{"formula": "Sc6Ru5Sn", "sg": "C2/m", "case": "lanthanum replacing scandium (9-fold site), 1 in 12", "xc": "HISS", "electronic DOS in a window of about ±0.4 eV centered on the Fermi energy [states/eV per atom]": 0.298}
{"formula": "Na2SO3", "sg": "P-3", "case": "nitrogen replacing oxygen, 1 in 18", "xc": "r²SCAN+rVV10", "total spin magnetic moment of the cell [Bohr magnetons]": 1, "maximum local spin moment [Bohr magnetons]": 0.250}